First-principles data

Formula, Symmetry, Method, Remark, ΔE_f [eV atom⁻¹]
tetragonal Ag5Cu, P4/mmm, MACE-MPA-0 (machine-learned potential), -, 0.0
tetragonal Tl2GeClBr5, I4mm, DFT-HSE06, -, -0.8
tetragonal Au2CuIn, P4/mmm, MACE-MPA-0 (machine-learned potential), -, -0.1
Ti3Rh2NiGa2Al, Amm2, DFT-r2SCAN, -, -0.8
tetragonal CdPd5Zn2, P4/mmm, DFT-r2SCAN, -, -0.4
tetragonal IrPt3, P4/nmm, RPA@r²SCAN, doubtful: it includes the strain energy of another functional's geometry, 0.0
trigonal InAlWSe6, P-31c, DFT-PBEsol, -, -0.4
monoclinic Ge2S3Se, Pm, r²SCAN+D3(BJ), -, -0.3